Relaxed structures from a DFT study of TiI4 adsorbed on Al-terminated Al3Ti(110) precovered with 6.4 I per nm²

They can include metastable forms and reference structures, such as a clean host or a free molecule. Learned potentials proposed many of the starting structures, and made any amorphous part.

A slab (Al66I13Ti19), relaxed in rev-vdW-DF2 with the first 48 atoms held:
98
Lattice="10.842 0 0 -2.7105 12.9145 0 0 0 30" pbc="T T F"
Al 1.355 2.152 6
Al 4.066 2.152 6
Al 6.776 2.152 6
Al 9.487 2.152 6
Al -1.355 6.457 6
Al 1.355 6.457 6
Al 4.066 6.457 6
Al 6.776 6.457 6
Al -1.355 10.762 6
Al 1.355 10.762 6
Al 4.066 10.762 6
Al 6.776 10.762 6
Al 0 0 7.355
Ti 2.711 0 7.355
Al 5.421 0 7.355
Ti 8.132 0 7.355
Ti 0 4.305 7.355
Al 2.71 4.305 7.355
Ti 5.421 4.305 7.355
Al 8.132 4.305 7.355
Al 0 8.61 7.355
Ti 2.711 8.61 7.355
Al 5.421 8.61 7.355
Ti 8.131 8.61 7.355
Al 1.355 2.152 8.71
Al 4.066 2.152 8.71
Al 6.776 2.152 8.71
Al 9.487 2.152 8.71
Al -1.355 6.457 8.71
Al 1.355 6.457 8.71
Al 4.066 6.457 8.71
Al 6.776 6.457 8.71
Al -1.355 10.762 8.71
Al 1.355 10.762 8.71
Al 4.066 10.762 8.71
Al 6.776 10.762 8.71
Ti 0 0 10.066
Al 2.711 0 10.066
Ti 5.421 0 10.066
Al 8.132 0 10.066
Al 0 4.305 10.066
Ti 2.71 4.305 10.066
Al 5.421 4.305 10.066
Ti 8.132 4.305 10.066
Ti 0 8.61 10.066
Al 2.711 8.61 10.066
Ti 5.421 8.61 10.066
Al 8.131 8.61 10.066
Al 1.349 2.139 11.361
Al 4.065 2.119 11.395
Al 9.5 2.135 11.367
Al 6.789 2.151 11.414
Al -1.348 6.471 11.362
Al 1.342 6.475 11.368
Al 4.054 6.458 11.412
Al 6.777 6.491 11.395
Al -1.355 10.762 11.436
Al 1.371 10.752 11.374
Al 4.067 10.763 11.376
Al 6.76 10.773 11.373
Ti 0.001 4.306 12.703
Ti 5.422 4.306 12.702
Ti 2.738 0.01 12.847
Ti 8.149 0.035 12.837
Ti 2.694 8.572 12.839
Ti 8.105 8.599 12.845
Al 0.034 0.008 12.924
Al 5.455 0.027 12.913
Al 2.701 4.334 12.932
Al 8.142 4.277 12.934
Al -0.032 8.601 12.926
Al 5.388 8.582 12.911
Al 1.379 2.197 14.021
Al 4.12 2.317 14.047
Al 6.726 6.297 14.048
Al 9.466 6.412 14.025
Al 6.828 10.702 13.989
Al 1.307 10.816 13.994
Al 4.064 10.76 13.995
Al 9.475 2.17 14.059
Al 1.367 6.438 14.066
Al 6.782 2.235 14.213
Al 4.061 6.377 14.208
Al -1.354 10.763 14.267
I 3.594 0.647 15.996
I 7.231 7.97 16.001
I 2.531 9.483 15.991
I 5.601 12.063 15.957
I 0.053 2.244 16.385
I -0.056 6.393 16.393
I 6.989 2.835 16.749
I 3.853 5.727 16.734
I -1.36 10.766 16.892
I 5.208 9.043 19.277
I 2.725 12.345 19.296
I 6.831 12.854 19.757
Ti 4.844 11.348 20.312
I 4.585 11.137 22.836

A slab (Al66I13Ti19), relaxed in rev-vdW-DF2 with the first 48 atoms held:
98
Lattice="10.842 0 0 -2.7105 12.9145 0 0 0 30" pbc="T T F"
Al 1.355 2.152 6
Al 4.066 2.152 6
Al 6.776 2.152 6
Al 9.487 2.152 6
Al -1.355 6.457 6
Al 1.355 6.457 6
Al 4.066 6.457 6
Al 6.776 6.457 6
Al -1.355 10.762 6
Al 1.355 10.762 6
Al 4.066 10.762 6
Al 6.776 10.762 6
Al 0 0 7.355
Ti 2.711 0 7.355
Al 5.421 0 7.355
Ti 8.132 0 7.355
Ti 0 4.305 7.355
Al 2.71 4.305 7.355
Ti 5.421 4.305 7.355
Al 8.132 4.305 7.355
Al 0 8.61 7.355
Ti 2.711 8.61 7.355
Al 5.421 8.61 7.355
Ti 8.131 8.61 7.355
Al 1.355 2.152 8.71
Al 4.066 2.152 8.71
Al 6.776 2.152 8.71
Al 9.487 2.152 8.71
Al -1.355 6.457 8.71
Al 1.355 6.457 8.71
Al 4.066 6.457 8.71
Al 6.776 6.457 8.71
Al -1.355 10.762 8.71
Al 1.355 10.762 8.71
Al 4.066 10.762 8.71
Al 6.776 10.762 8.71
Ti 0 0 10.066
Al 2.711 0 10.066
Ti 5.421 0 10.066
Al 8.132 0 10.066
Al 0 4.305 10.066
Ti 2.71 4.305 10.066
Al 5.421 4.305 10.066
Ti 8.132 4.305 10.066
Ti 0 8.61 10.066
Al 2.711 8.61 10.066
Ti 5.421 8.61 10.066
Al 8.131 8.61 10.066
Al 1.331 2.138 11.396
Al 4.059 2.17 11.415
Al 6.801 2.169 11.377
Al 9.483 2.152 11.404
Al -1.335 6.449 11.367
Al 1.352 6.454 11.374
Al 4.053 6.472 11.384
Al 6.785 6.459 11.423
Al -1.37 10.74 11.382
Al 1.363 10.765 11.425
Al 4.085 10.764 11.36
Al 6.766 10.758 11.366
Ti 2.71 0.027 12.71
Ti 5.422 4.303 12.725
Ti 8.121 0.012 12.782
Ti -0.007 4.255 12.828
Ti 2.723 8.613 12.837
Ti 8.154 8.593 12.837
Al 10.834 0 12.886
Al 2.709 4.274 12.947
Al 8.116 4.288 12.901
Al 0.025 8.637 12.941
Al 5.446 8.569 12.925
Al 5.395 0.012 12.973
Al 4.13 6.328 14.031
Al 1.367 6.453 13.991
Al 9.434 6.482 13.983
Al 3.994 10.709 13.96
Al 6.815 10.742 13.982
Al -1.273 10.91 14.018
Al 1.385 2.104 14.136
Al 6.733 2.15 14.069
Al 9.488 2.107 14.2
Al 4.062 2.154 14.204
Al 6.772 6.377 14.242
Al 1.346 10.85 14.225
I -0.114 5.246 16.014
I 2.955 7.803 15.956
I 8.541 9.459 15.983
I 5.305 11.767 16.019
I 7.838 2.677 16.44
I 0.537 1.115 16.456
I 3.923 3.093 16.64
I 1.349 11.292 16.8
I 6.637 6.404 16.853
I 4.574 9.11 19.435
I 7.861 11.634 19.579
I 6.693 0.287 19.688
Ti 5.478 11.274 20.436
I 5.489 11.119 22.978

A slab (Al66I13Ti19), relaxed in rev-vdW-DF2 with the first 48 atoms held:
98
Lattice="10.842 0 0 -2.7105 12.9145 0 0 0 30" pbc="T T F"
Al 1.355 2.152 6
Al 4.066 2.152 6
Al 6.776 2.152 6
Al 9.487 2.152 6
Al -1.355 6.457 6
Al 1.355 6.457 6
Al 4.066 6.457 6
Al 6.776 6.457 6
Al -1.355 10.762 6
Al 1.355 10.762 6
Al 4.066 10.762 6
Al 6.776 10.762 6
Al 0 0 7.355
Ti 2.711 0 7.355
Al 5.421 0 7.355
Ti 8.132 0 7.355
Ti 0 4.305 7.355
Al 2.71 4.305 7.355
Ti 5.421 4.305 7.355
Al 8.132 4.305 7.355
Al 0 8.61 7.355
Ti 2.711 8.61 7.355
Al 5.421 8.61 7.355
Ti 8.131 8.61 7.355
Al 1.355 2.152 8.71
Al 4.066 2.152 8.71
Al 6.776 2.152 8.71
Al 9.487 2.152 8.71
Al -1.355 6.457 8.71
Al 1.355 6.457 8.71
Al 4.066 6.457 8.71
Al 6.776 6.457 8.71
Al -1.355 10.762 8.71
Al 1.355 10.762 8.71
Al 4.066 10.762 8.71
Al 6.776 10.762 8.71
Ti 0 0 10.066
Al 2.711 0 10.066
Ti 5.421 0 10.066
Al 8.132 0 10.066
Al 0 4.305 10.066
Ti 2.71 4.305 10.066
Al 5.421 4.305 10.066
Ti 8.132 4.305 10.066
Ti 0 8.61 10.066
Al 2.711 8.61 10.066
Ti 5.421 8.61 10.066
Al 8.131 8.61 10.066
Al 1.353 2.154 11.401
Al 4.083 2.154 11.377
Al 6.757 2.16 11.361
Al 9.459 2.162 11.417
Al 6.778 6.449 11.427
Al -1.348 6.464 11.368
Al 1.351 6.461 11.368
Al 4.063 6.473 11.39
Al -1.376 10.745 11.378
Al 1.357 10.754 11.419
Al 4.084 10.761 11.362
Al 6.772 10.754 11.371
Ti -0.016 4.275 12.735
Ti -0.018 12.909 12.688
Ti 8.115 0.012 12.814
Ti 5.408 4.285 12.824
Ti 2.722 8.601 12.845
Ti 8.149 8.59 12.834
Al 8.128 4.309 12.935
Al 0.023 8.621 12.945
Al 5.446 8.585 12.891
Al 2.683 12.903 12.884
Al 10.828 0.058 12.974
Al 2.675 4.258 12.964
Al 3.923 2.005 14.003
Al 6.843 2.095 13.985
Al 1.361 6.422 14.012
Al 4.098 6.354 14.031
Al 9.448 6.463 14.027
Al 3.992 10.693 13.969
Al 6.783 10.758 13.985
Al -1.273 10.898 13.993
Al 1.313 2.158 14.201
Al 9.486 2.222 14.226
Al 6.777 6.429 14.245
Al 1.341 10.832 14.229
I 5.339 3.147 15.913
I 3.315 7.999 15.962
I 8.402 9.548 15.952
I 5.203 11.935 15.981
I -0.027 6.032 16.315
I 1.846 1.989 16.744
I 8.968 2.55 16.772
I 1.293 11.16 16.82
I 6.864 6.34 16.875
I 8.065 12.374 19.148
I 5.245 9.377 19.35
I -1.541 8.464 19.772
Ti 7.478 10.178 20.299
I 7.294 10.525 22.815

A slab (Al66I13Ti19), relaxed in rev-vdW-DF2 with the first 48 atoms held:
98
Lattice="10.842 0 0 -2.7105 12.9145 0 0 0 30" pbc="T T F"
Al 1.355 2.152 6
Al 4.066 2.152 6
Al 6.776 2.152 6
Al 9.487 2.152 6
Al -1.355 6.457 6
Al 1.355 6.457 6
Al 4.066 6.457 6
Al 6.776 6.457 6
Al -1.355 10.762 6
Al 1.355 10.762 6
Al 4.066 10.762 6
Al 6.776 10.762 6
Al 0 0 7.355
Ti 2.711 0 7.355
Al 5.421 0 7.355
Ti 8.132 0 7.355
Ti 0 4.305 7.355
Al 2.71 4.305 7.355
Ti 5.421 4.305 7.355
Al 8.132 4.305 7.355
Al 0 8.61 7.355
Ti 2.711 8.61 7.355
Al 5.421 8.61 7.355
Ti 8.131 8.61 7.355
Al 1.355 2.152 8.71
Al 4.066 2.152 8.71
Al 6.776 2.152 8.71
Al 9.487 2.152 8.71
Al -1.355 6.457 8.71
Al 1.355 6.457 8.71
Al 4.066 6.457 8.71
Al 6.776 6.457 8.71
Al -1.355 10.762 8.71
Al 1.355 10.762 8.71
Al 4.066 10.762 8.71
Al 6.776 10.762 8.71
Ti 0 0 10.066
Al 2.711 0 10.066
Ti 5.421 0 10.066
Al 8.132 0 10.066
Al 0 4.305 10.066
Ti 2.71 4.305 10.066
Al 5.421 4.305 10.066
Ti 8.132 4.305 10.066
Ti 0 8.61 10.066
Al 2.711 8.61 10.066
Ti 5.421 8.61 10.066
Al 8.131 8.61 10.066
Al 4.079 2.135 11.369
Al 6.77 2.139 11.362
Al 9.486 2.118 11.395
Al 1.368 2.152 11.411
Al 1.355 6.492 11.396
Al 4.074 6.471 11.361
Al 6.764 6.474 11.367
Al 9.474 6.458 11.411
Al -1.355 10.761 11.374
Al 1.339 10.773 11.375
Al 4.066 10.762 11.436
Al 6.792 10.752 11.373
Ti 0 4.307 12.705
Ti 5.419 4.305 12.702
Ti 2.728 0.037 12.838
Ti 8.159 0.01 12.846
Ti 2.683 8.6 12.845
Ti 8.114 8.571 12.838
Al 0.035 0.023 12.907
Al 5.455 0.007 12.929
Al 2.719 4.278 12.934
Al 8.119 4.335 12.93
Al -0.033 8.584 12.913
Al 5.388 8.599 12.925
Al 6.797 2.201 14.024
Al 9.535 2.32 14.046
Al 4.039 6.413 14.022
Al 1.402 10.705 13.999
Al -1.356 10.763 13.994
Al 6.728 10.814 13.991
Al 4.058 2.173 14.068
Al 1.308 6.307 14.057
Al 6.783 6.436 14.066
Al 1.36 2.228 14.197
Al 9.481 6.377 14.202
Al 4.065 10.756 14.265
I 9.035 0.601 15.958
I 1.76 7.965 16.039
I 7.953 9.455 15.978
I 0.177 12.052 15.989
I 5.49 2.211 16.401
I 5.345 6.375 16.39
I 1.564 2.871 16.719
I 9.248 5.7 16.719
I 4.08 10.754 16.887
I 8.24 12.071 19.256
I 8.644 2.613 19.472
Ti 10.458 1.251 20.64
I 1.735 2.65 20.867
I 9.636 0.555 22.948

A slab (Al66I9Ti18), relaxed in rev-vdW-DF2 with the first 48 atoms held:
93
Lattice="10.842 0 0 -2.7105 12.9145 0 0 0 30" pbc="T T F"
Al 1.355 2.152 6
Al 4.066 2.152 6
Al 6.776 2.152 6
Al 9.487 2.152 6
Al -1.355 6.457 6
Al 1.355 6.457 6
Al 4.066 6.457 6
Al 6.776 6.457 6
Al -1.355 10.762 6
Al 1.355 10.762 6
Al 4.066 10.762 6
Al 6.776 10.762 6
Al 0 0 7.355
Ti 2.711 0 7.355
Al 5.421 0 7.355
Ti 8.132 0 7.355
Ti 0 4.305 7.355
Al 2.71 4.305 7.355
Ti 5.421 4.305 7.355
Al 8.132 4.305 7.355
Al 0 8.61 7.355
Ti 2.711 8.61 7.355
Al 5.421 8.61 7.355
Ti 8.131 8.61 7.355
Al 1.355 2.152 8.71
Al 4.066 2.152 8.71
Al 6.776 2.152 8.71
Al 9.487 2.152 8.71
Al -1.355 6.457 8.71
Al 1.355 6.457 8.71
Al 4.066 6.457 8.71
Al 6.776 6.457 8.71
Al -1.355 10.762 8.71
Al 1.355 10.762 8.71
Al 4.066 10.762 8.71
Al 6.776 10.762 8.71
Ti 0 0 10.066
Al 2.711 0 10.066
Ti 5.421 0 10.066
Al 8.132 0 10.066
Al 0 4.305 10.066
Ti 2.71 4.305 10.066
Al 5.421 4.305 10.066
Ti 8.132 4.305 10.066
Ti 0 8.61 10.066
Al 2.711 8.61 10.066
Ti 5.421 8.61 10.066
Al 8.131 8.61 10.066
Al 1.346 2.139 11.359
Al 4.065 2.118 11.396
Al 9.499 2.136 11.368
Al 6.789 2.152 11.413
Al -1.347 6.471 11.36
Al 1.343 6.474 11.369
Al 4.053 6.457 11.412
Al 6.776 6.491 11.396
Al -1.355 10.761 11.434
Al 1.372 10.751 11.374
Al 4.065 10.762 11.374
Al 6.761 10.773 11.375
Ti 0 4.305 12.702
Ti 5.421 4.305 12.706
Ti 2.737 0.008 12.844
Ti 8.148 0.037 12.839
Ti 2.693 8.571 12.839
Ti 8.104 8.6 12.843
Al 0.032 0.005 12.924
Al 5.454 0.025 12.912
Al 2.701 4.331 12.931
Al 8.141 4.277 12.932
Al -0.033 8.602 12.924
Al 5.387 8.584 12.912
Al 1.383 2.194 14.018
Al 9.46 6.413 14.02
Al 6.821 10.704 13.999
Al 1.307 10.818 13.997
Al 4.065 10.762 13.993
Al 9.479 2.17 14.064
Al 4.113 2.304 14.057
Al 6.731 6.307 14.057
Al 1.363 6.436 14.068
Al 6.783 2.235 14.203
Al 4.06 6.375 14.202
Al -1.356 10.761 14.261
I 3.67 0.638 16.034
I 7.166 7.975 16.035
I 2.536 9.466 15.983
I 5.597 12.066 15.983
I 0.083 2.233 16.384
I -0.085 6.4 16.389
I 7.027 2.924 16.713
I 3.81 5.691 16.713
I -1.355 10.763 16.878
